{"formula": "TaSBr3", "sg": "P-1", "xc": "r2SCAN+rVV10", "ρ [g cm⁻³]": 5.22, "E_compound − E_competing phases [meV/atom]": 1, "crystal binding energy relative to isolated atoms [eV/atom]": 4.23}
{"formula": "ScIr3B", "sg": "Pm-3m", "xc": "r2SCAN", "ρ [g cm⁻³]": 15.05, "crystal binding energy relative to isolated atoms [eV/atom]": 7.02, "electronic density of states at the Fermi level N(E_F) [per eV per atom]": 0.42}
{"formula": "NiIr5Si4", "sg": "P3m1", "xc": "r2SCAN", "ρ [g cm⁻³]": 13.63, "crystal binding energy relative to isolated atoms [eV/atom]": 6.50, "electronic density of states at the Fermi level N(E_F) [per eV per atom]": 0.16}
{"formula": "Ag2GeS3", "sg": "Cmc21", "xc": "PBE", "ρ [g cm⁻³]": 4.63, "E_compound − E_competing phases [meV/atom]": -13, "crystal binding energy relative to isolated atoms [eV/atom]": 3.22, "experimental value": "density 4.828 g/cm³ (orthorhombic, calculated from lattice parameters, X-ray)"}
{"formula": "Ra2Ba2Ta2O9", "sg": "P63/mmc", "xc": "r2SCAN", "ρ [g cm⁻³]": 7.58, "crystal binding energy relative to isolated atoms [eV/atom]": 6.41}
{"formula": "CeB2C", "sg": "Pmma", "xc": "r2SCAN", "ρ [g cm⁻³]": 6.12, "E_compound − E_competing phases [meV/atom]": 23, "crystal binding energy relative to isolated atoms [eV/atom]": 6.57, "electronic density of states at the Fermi level N(E_F) [per eV per atom]": 0.36}
{"formula": "LaRhTe", "sg": "F-43m", "xc": "PBE", "ρ [g cm⁻³]": 7.94, "E_compound − E_competing phases [meV/atom]": -2, "crystal binding energy relative to isolated atoms [eV/atom]": 5.25}
{"formula": "BaHfS3", "sg": "Pnma", "xc": "PBE", "ρ [g cm⁻³]": 5.55, "E_compound − E_competing phases [meV/atom]": -16, "crystal binding energy relative to isolated atoms [eV/atom]": 5.35}
{"formula": "NaScSe2", "sg": "Fd-3m", "xc": "r2SCAN", "ρ [g cm⁻³]": 4.13, "E_compound − E_competing phases [meV/atom]": 14, "crystal binding energy relative to isolated atoms [eV/atom]": 4.37}
{"formula": "NiCr2O4", "sg": "P2/m", "xc": "r2SCAN+U", "ρ [g cm⁻³]": 5.34, "E_compound − E_competing phases [meV/atom]": 108, "experimental value": "NiCr2O4 (spinel, Fd-3m): density 5.27 g/cm³"}
{"formula": "O1-CoO2", "sg": "P-3m1", "xc": "r2SCAN+U", "ρ [g cm⁻³]": 4.80}
{"formula": "AgRuO3", "sg": "R-3", "xc": "vdW-DF-cx", "ρ [g cm⁻³]": 6.88, "E_compound − E_competing phases [meV/atom]": 47, "electronic density of states at the Fermi level N(E_F) [per eV per atom]": 0.30}